DFT results

Calculations on Al$_{Si}$ in Na$_5$Pr$_4$Si$_4$O$_{16}$F (space group I$\bar{4}$) with HSE06 (remark: 4f levels left out) yield a transition level above valence band (0/-1) of 1.19 eV and a transition level below conduction band (0/-1) of 5.05 eV.